Simulation summary

compound & symmetry & case & method & remark & result \\
\hline
wurtzite GaN & P63mc & Fe on Ga's site next to Sn on Ga's site, charge +1, spin 5/2, about Cs symmetry, nucleus: N with 2 Ga at 1.96 Å, 1 Fe at 1.99 Å and 1 Sn at 2.04 Å, 1.99 Å from the atom with the most spin & HSE & - & net p-electron spin within the atom's projector augmented-wave sphere 0.084 electrons \\
amorphous In-Ga-Zn-O (In:Ga:Zn = 5:1:6) & - & O atom (bonded to 2 In and 1 Zn; 3.35 Å from the defect) at an O vacancy holding one H (charge -1; as H on metal; the missing O was bonded to 1 In, 1 Ga and 2 Zn; nearest metals Ga at 1.5 Å, Zn at 1.9 Å, In at 2.0 Å, Zn at 2.7 Å and Zn at 2.8 Å) & r²SCAN & not checked against measurements; a learned potential made the glass; it may ionize in a larger cell; metals trap two of the electrons, and in HSE06 such forms are almost never as stable as charge +1; without the cell's charged background, about 0.2 eV higher per unit of positive charge; with the core hole its sign may differ & O 1s binding energy shift in the initial-state approximation, relative to the O mean in the pristine film -0.37 eV; initial-state ΔBE(O 1s) vs. the same atom without the defect -0.04 eV \\
Nb$_{2}$O$_{5}$ in non-crystalline form & - & one H2O molecule, transition state at a single cell's bottleneck: centre to nearest atom of the empty glass 2.38 Å, shortest guest–glass separation H···O 1.65 Å & r2SCAN+rVV10 & a learned potential made the glass; bonds of the glass change; for the intact gas, which may also react with the glass; a lower path may be missing & net charge of the molecule from Bader analysis 0.00 e; longest intramolecular bond length 0.986 angstrom; largest single-atom displacement of the glass network 0.79 angstrom; deformation energy of the glass 0.65 eV \\
Si at the Σ5 symmetric tilt GB in bcc W with boundary plane (310) and tilt axis [001] & - & interstitial solute, N/A = 6.3 nm⁻² & r2SCAN + Landauer transport & this method missed its lab check on pure metals' clean boundaries; the solute changed the boundary's structure; may not be converged & excess specific resistance relative to the clean boundary 0.51 fΩ m²; areal resistance 1.64 fΩ m²; ⟨R⟩, average electron reflection probability 58.8 %; area-normalised Landauer conductance, G/A 0.3584 ×10¹⁵ S/m² \\
hydroxylated β-Ga$_{2}$O$_{3}$(010) (5.8 terminal OH/nm², 5.8 bridging OH/nm²) & - & surface O atom (bonded to H and Ga, and to Al of the adsorbate; 0.2 Å below the adsorbate-free surface's top heavy atom; one of 2 alike) beside the adsorbed product of the step O-H* + AlMe2(OiPr) → O-AlMe(OiPr)* + CH4, 0.73 nm⁻² coverage & r2SCAN on r2SCAN+rVV10 geometries & the product may have lower forms & ground-state Bader charge of O -1.34 e; final-state Bader charge of O, including the core-hole charge -0.89 e; spread of initial-state O 1s binding-energy shifts over like sites (maximum minus minimum) 0.25 eV \\
C-type Y$_{2}$O$_{3}$ & - & point defect Bi$_\text{Y}$, 6-fold O-coordinated Y site, mean distance 2.28 Å, total magnetic moment 0 μB for q = +2 and 1 μB for q = +1 & HSE & one charge is never the lowest (negative U); from an extrapolated curve; such barriers missed their lab check, and real ones can be far lower & classical barrier for electron capture at charge state +2 (configuration-coordinate diagram) 1.22 eV \\
amorphous In-Ga-Zn-O (In:Ga:Zn = 2:1:2) & - & H on metal at an O vacancy holding one H (charge -1; with two electrons trapped on metals) & r²SCAN & such values missed their lab check, which had only other elements; a learned potential made the glass; most sites may ionize in a larger cell; some sites aren't minima in HSE06; some sites include a lasting rearrangement of the glass; most sites are probably less stable than at charge +1 & avg. absolute ²H QCC (C_Q, 25 sites) 0.062 MHz; min. absolute ²H QCC (C_Q, 25 sites) 0.030 MHz; max abs(C_Q) for ²H over 25 sites 0.101 MHz; 1σ scatter of absolute ²H C_Q values over 25 sites 0.019 MHz; mean abs(C_Q) of ²H over 4 sites coordinated by 1 Ga and 1 Zn 0.076 MHz; size of the quadrupole coupling C_Q of ²H, mean over the 5 sites where it's bonded to 2 In 0.058 MHz \\
(101)-oriented alpha-cristobalite SiO$_{2}$ with 4.9 Q3 Si-OH surface sites per nm² & - & band of the Si-O stretch of O bonded to Si and Ta (mixed with the Ta-O stretch of O bonded to Si and Ta; one mode per cell) at the reacting site after the step Ta-O-H* + HfCl4 → Ta-O-HfCl3* + HCl (earlier: TaCl5 binds at O-H and loses Cl as HCl, then H2O replaces the grafted group's Cl with OH, releasing HCl (four times)), slab model with a cell area of 1.6 nm² & GGA-PBEsol & not checked against measurements; the product may have lower forms & infrared intensity per cell for polarization perpendicular to the surface 200 km/mol \\
cubic Sc$_{2}$O$_{3}$ & - & point defect Li$_\text{Sc}$, substitutional site 8a, coordination number 6 with O ligands, mean bond length at the site 2.12 Å & r²SCAN & - & Bader charge of the Li atom in charge state +2 0.90 e; Bader charge of the Li atom in charge state -2 0.91 e \\
reaction Mo(CH2CHCH2)Cp(CO)2* → Mo(CH2CHCH2)Cp(CO)* + CO* on Mo(110) precovered with 11.4 O per nm² & - & periodic surface cell of 1.75 square nanometres & harmonic transition-state theory on r2SCAN+rVV10//rev-vdW-DF2 & the same calculation in rev-vdW-DF2 missed its lab check on clean surfaces' barriers; the layer has a lower arrangement that the search missed; the layer rearranges into a higher form than its reference, and a lower one may exist; only an estimate, as no saddle converged; may be too fast, as any rise to the separated fragments isn't counted & log10 of the reactive sticking coefficient at 300 °C, neglecting site blocking by the layer -0.5 \\
bare Ir(111) & - & band of the antisymmetric deformation of CH3 bonded to C (4 modes per cell) at the reacting site after the step ZnEt* → Zn* + Et* (earlier: ZnEt2 dissociates at its bond to Et), 1.0 nm² cell & r2SCAN+rVV10 & not checked against measurements; noisy force constants; the product may have lower forms & infrared intensity per cell for polarization perpendicular to the surface 2.8 km/mol \\
4H-SiC & #186 & Al$_\text{Si}$–F$_\text{i}$ center, h configuration on the Si sublattice, M(q = 0) = 0 μ_B, M(q = -1) = 1 μ_B, with the q = 0 state metastable & r²SCAN & a lower electronic state was found; one charge is never the lowest (negative U); one vibration describes it poorly; such values missed their lab check & HR factor, q = 0, starting at the q = -1 geometry 41; effective phonon energy ħΩ in charge state 0, along the 0/-1 configuration coordinate 34 meV; effective phonon energy ħΩ in charge state -1, along the 0/-1 configuration coordinate 41 meV \\
a-Ga-Zn-O (cation ratio Ga:Zn = 2:1) & - & Ga atom (bonded to 4 O and 1 H; to 4 O without the defect; 2.17 Å from the defect) at an O vacancy with one H 3.4 Å away (charge +1; as H on metal; the missing O was bonded to 2 Ga and 1 Zn; the metals nearest to the vacant site are Ga at 1.7 Å, Ga at 2.0 Å, Zn at 2.1 Å, Ga at 3.3 Å and Zn at 3.4 Å) & HSE06 on r2SCAN geometries & such values missed their lab check; a learned potential made the glass & ⁷¹Ga quadrupole coupling constant (C_Q) 23.3 MHz \\
amorphous In-Ga-Zn-O (In:Ga:Zn = 1:3:6) & - & Zn atom (bonded to 5 O; 3.21 Å from the defect) at an O vacancy (charge 0; the missing O was bonded to 1 Ga and 3 Zn; nearest metals Zn at 1.5 Å, Ga at 2.2 Å, Zn at 2.4 Å, Zn at 2.6 Å and Ga at 3.1 Å) & HSE06 on r2SCAN geometries & such values missed their lab check; a learned potential made the glass; it may ionize in a larger cell & zinc-67 quadrupolar coupling C_Q 13.4 MHz \\
amorphous Si$_{3}$N$_{4}$ with NH$_{2}$ and NH surface densities of 4.3 and 4.3 nm⁻² & - & etch step (*N)3Si(OH) + H2O(g) → (*N)2Si(OH)2 + *NH (H2O breaking the Si-N back bond), central Si with r(Si–O) = 1.65 Å and r(Si–N) = 1.74, 1.75, 1.77 Å before reaction, scissile bond 1.77 Å, A$_{cell}$ = 1.16 nm² & HSE06-D3(BJ)//r2SCAN+rVV10 & one patch of a glass that a learned potential made; one site of one small amorphous model; the surface is metastable, as it has a lower form & calculated electronic gap of the starting thin slab model, counting surface states 4.47 eV; slab HOMO energy vs. vacuum before the reaction step -5.33 eV; E$_{LUMO}$ (slab, before reaction, vs. vacuum) -0.86 eV; calculated thin-slab band gap including surface states at the transition state 4.59 eV \\
luzonite AlGa$_{3}$As$_{4}$ & #215 & point defect Sn$_\text{Al}$, ordered phase of the alloy & r2SCAN with HSE06 band edges + a hydrogenic model with r2SCAN's band mass & this method missed its lab check & (+/0) thermodynamic transition level above the valence band edge 1.66 eV; (+/0) thermodynamic transition level below the conduction band edge 0.01 eV \\